DFT results

When interstitial chlorine (Cl<sub>i</sub>) in cubic CoSi (cobalt monosilicide) (P2<sub>1</sub>3) (HCl and H<sub>2</sub> partial pressures of 1 bar each, compound formation neglected) is calculated with RPBE on rescaled r2SCAN geometries (remark: not checked against measurements; the small cell strains the interstitial, raising its energy), the log10 of the solubility in Cl atoms per host atom (100 °C) is -131.5, the log10 of the solubility in Cl atoms per host atom (400 °C) is -75.3 and the log10 of the solubility in Cl atoms per host atom (800 °C) is -49.2.
When interstitial chlorine (Cl<sub>i</sub>) in hexagonal WC (tungsten carbide) (P-6m2) (host C forced off its site and replaced there by Cl, exposed to 1 bar HCl + 1 bar H<sub>2</sub>, compound formation suppressed) is calculated with PBEsol on rescaled r2SCAN geometries (remark: not checked against measurements; the small cell strains the interstitial, raising its energy), the log10 of the solubility in Cl atoms per host atom (100 °C) is -128.5, the log10 of the solubility in Cl atoms per host atom (400 °C) is -73.5 and the log10 of the solubility in Cl atoms per host atom (800 °C) is -47.9.